DFT results

## Li7Pd4Ga5 in P-43m
r2SCAN results
share of sunlight that a flat surface absorbs: 20 %
plasmonic quality −ε1/ε2 at 633 nm: 2.36
reflectance at 633 nm: 82 %
transmittance of daylight through a film 10 nm thick: 46 %
contrast of the reflectance between polarisations at 633 nm: 0 points
ratio of the second-greatest to the greatest of the three principal plasma energies: 1

## Sc2RhO2 in I4/mmm
r2SCAN+rVV10 results
share of sunlight that a flat surface absorbs: 58 %
plasmonic quality −ε1/ε2 at 633 nm: 0.00
reflectance at 633 nm: 26 %
contrast of the reflectance between polarisations at 633 nm: 2 points